[r2SCAN+rVV10] polar Pca2_1 Hf0.5Zr0.5O2(001) slab between the N faces of two TiN(111) electrodes shorted together, 8 cation planes thick, ordered alloy, rock-salt TiN strained to fit the film, abrupt single-domain model, polarization counted from cubic fluorite, at the interface that the polarization points toward (remark: not checked against measurements; an electrode reconstructed; the film reconstructed here): areal density of contacts from the film's Zr to the electrode's N = 7.6 per nm², shortest length of contacts from the film's Zr to the electrode's N = 2.29 Å, mean length of contacts from the film's Zr to the electrode's N = 2.59 Å, areal density of contacts from the film's Zr to the electrode's Ti = 11.4 per nm², shortest length of contacts from the film's Zr to the electrode's Ti = 3.13 Å, mean length of contacts from the film's Zr to the electrode's Ti = 3.51 Å